formula & system & method & 1D u$_{rms}$(Gd) at 0 K (r2SCAN+U) [Å] & 1D u$_{rms}$(Gd) at 298 K (r2SCAN+U) [Å] \\
\hline
pyrochlore Gd$_{2}$Ti$_{2}$O$_{7}$ & element: Gd & harmonic phonons (r2SCAN+U, with PBEsol's Born charges) & 0.0378 & 0.103 \\